Simulation summary

LAK with a full core hole on r2SCAN geometries run on non-crystalline InGaZnO4 formed by cooling at 270 kelvin per picosecond, O atom (of those within 4 Å) whose 1s level changes most at an O vacancy (charge 0) (remark: such values missed their lab check; a learned potential made the glass; some sites aren't minima in HSE06; some sites include a lasting rearrangement of the glass) finished: average shift in the center of gravity of the O K-edge absorption spectrum relative to the same atom without the defect (16 sites) = -0.05 eV, change in centroid energy of an atom's O K-edge absorption on introducing the defect, lowest of 16 sites = -0.42 eV, first-moment (centroid) shift ΔE of the O K-edge absorption versus the same atom in the defect-free host, highest of 16 sites = 0.27 eV, O K-edge XAS centroid shift std. dev. (1σ, 16 sites) = 0.18 eV